{"formula": "rhombohedral Cs2LiCu3F12", "sg": "R-3m", "xc": "r2SCAN+U", "formation energy [eV/atom]": -2.17}
{"formula": "rhombohedral Cu2GeO5", "sg": "R-3m", "xc": "r²SCAN", "formation energy [eV/atom]": -0.87}
{"formula": "orthorhombic MnCoB2", "sg": "Amm2", "xc": "r²SCAN", "formation energy [eV/atom]": -0.31}
{"formula": "triclinic Al3P3N8", "sg": "P-1", "case": "spin polarisation off", "xc": "HSE06", "formation energy [eV/atom]": -0.95}
{"formula": "orthorhombic Ba2AgSbO5", "sg": "Cmmm", "xc": "r²SCAN", "formation energy [eV/atom]": -2.07}
{"formula": "monoclinic Pb2ScOsO6", "sg": "C2/m", "xc": "HSE06", "formation energy [eV/atom]": -1.70}
{"formula": "trigonal MgNi2Bi", "sg": "P-3", "xc": "r2SCAN+rVV10", "formation energy [eV/atom]": -0.06}
{"formula": "tetragonal V4CrRh", "sg": "P4/nmm", "xc": "r²SCAN", "formation energy [eV/atom]": -0.21}